First-principles data

polar orthorhombic HfO$_{2}$ [Pca2$_{1}$], complex of Sr incorporated on the Hf sublattice and Si incorporated on the Hf sublattice ($\mathrm{Sr_{Hf}}$–$\mathrm{Si_{Hf}}$)
functional: r2SCAN
binding energy (positive if they attract) (Si_Hf(0) + Sr_Hf(-2) → Si_Hf–Sr_Hf(-2)): 0.87 eV